crystal & space group & functional & result & measured \\
\hline
SiC & Cmc2$_{1}$ & r²SCAN & ρ 3.14 g/cm3; energy of cohesion 6.37 eV/atom & SiC (α, P63mc): density = 3.17 g/cm³ (ceramic, sintered with B and Al additions, about 99% dense); SiC (β (cubic), F-43m): cohesive energy = 6.34 eV per atom \\
In$_{5}$IrLa$_{3}$ & P$\bar{6}$2m & r²SCAN & ρ 8.14 g/cm3; E$_{hull}$ (compound itself excluded from the hull) -11 meV per atom; energy of cohesion 4.15 eV/atom; density of states at the Fermi level 0.46 per eV per atom & - \\